SrMg2Rh2B (P4/mmm) | r2SCAN | formation energy -0.4 eV/atom
As4 Mn3 Rh1 (P2/m) | r2SCAN | nearest neighbours (Rh–As) 2.54 Å | nearest neighbours (Mn–As) 2.56 Å
Sr4Fe3RuO12 (P4/mmm) | HSE06 | calculated band gap 0.4 eV
TaFeB3 (Cmcm) | r2SCAN | mean Bader charge (Ta) 1.59 e | mean Bader charge (Fe) 0.48 e | mean Bader charge (B) -0.69 e
Co4AgGa5 (P4/mmm) | r2SCAN | field gradient Vzz (Ag) 3.26 ×10²¹ V/m² | field gradient's asymmetry (Ag) 0.00
Pd1 Sn4 (P4/nbm) | r2SCAN | reflectance (450 nm) 69 % | reflectance (550 nm) 73 % | reflectance (633 nm) 75 % | reflectance (650 nm) 76 %
C18H6Br2N2O2 (P21/c) | r2SCAN+rVV10 | electron effective mass 4.40 m_e
Cd1 Gd4 Rh1 (F-43m) | r2SCAN | field gradient Vzz (Rh) 10.6 ×10²¹ V/m² | field gradient's asymmetry (Rh) 0.11 | field gradient Vzz (Cd) -2.01 ×10²¹ V/m² | field gradient's asymmetry (Cd) 0.41
TlVF2 (R-3m) | r2SCAN+U+rVV10 | volume 19 Å³/atom
Fe1 Zn7 (Fm-3m) | r2SCAN | log moment slope with log volume 0.87 | hydrostatic bulk modulus 101 GPa
O6 Ru1 Sr2 Zn1 (C2/m) | r2SCAN | site moments (Ru) 1.08 μB
Co1 F6 Fr2 Na1 (C2/m) | r2SCAN+U | energy above hull 0.0 meV/atom | density 6.02 g/cm³ | formation energy with spin-orbit coupling -2.722 eV/atom
Ge4 La3 Pd2 Pt2 (Immm) | r2SCAN | states at the Fermi level 0.63 per eV per atom
Fe1 Ru5 (Amm2) | r2SCAN | elastic constant (C11) 581 GPa | elastic constant (C12) 156 GPa | elastic constant (C13) 175 GPa | elastic constant (C22) 531 GPa | elastic constant (C23) 179 GPa | elastic constant (C33) 513 GPa
Au2 In3 Mg3 (P-62m) | r2SCAN | calculated band gap 0.0 eV
C20H17NO2 (P1) | r2SCAN+rVV10 | distance to the next valence band 0.13 eV